reaction Rh(C2H4)2(acac)* → Rh(C2H4)(acac)* + C2H4* on Rh(211) precovered with 7.3 CO per nm², 1.78 nm² cell, acac: acetylacetonate by rev-vdW-DF2 (remark: the barrier may be far too high, as the path may not begin at the reactant's lowest pose; a lower path may have been missed; DFT didn't follow the whole path) => stretched Rh-C bond length in the TS geometry (bond breaking) 3.02 angstrom, absolute value of the transition-state imaginary frequency, frozen slab 55 cm-1, net Bader charge on the adsorbate in the activated complex 0.22 e, ΔZPE‡ (forward) -0.07 eV